compound & space group & case & theory & result \\
\hline
D0c Pt$_3$Al & - & $\mathrm{Pb_{Pt}}$ defect (site 1 of 2), 1/24 substitution & HSE06 & substitution energy 1.03 eV \\
barium indium telluride Ba$_2$InTe$_4$ & P2$_1$/m & (100)-oriented surface, thickness t = 7.8 Å & r2SCAN+SOC & density of states within about 0.2 eV of the Fermi level 0.105 states/eV per atom \\